First-principles data

According to r2SCAN+rVV10, the reaction Hf(NMe2)4 → C8H23HfN4* + H* (by C-H scission; Hf(NMe2)4 = tetrakis(dimethylamido)hafnium) at a full inhibitor layer of 1,2,4-triazole (bound by triazole → C2H3N3*; 3.8 per nm²) on clean (0001) facet of Ru (A = 1.57 nm² per cell) has a reacting C–H bond distance at the saddle point of 1.59 angstrom, a reacting H–Ru bond distance at the saddle point of 1.81 angstrom and a reacting C–Ru bond distance at the saddle point of 2.61 angstrom. At the r2SCAN+rVV10 level, the reaction Hf(NEtMe)4 → C12H31HfN4* + H* (by C-H scission; Hf(NEtMe)4 = tetrakis(ethylmethylamido)hafnium) at a full inhibitor layer of acetylacetone (enol) (bound by Hacac → C5H7O2* + ½ H2; 2.7 per nm²), less one molecule per cell, on clean (110) facet of W (A = 1.48 nm² per cell) (remark: an unconfirmed saddle) shows a reacting C–H bond distance at the saddle point of 1.54 angstrom, a reacting H–W bond distance at the saddle point of 1.85 angstrom and a reacting C–W bond distance at the saddle point of 2.34 angstrom.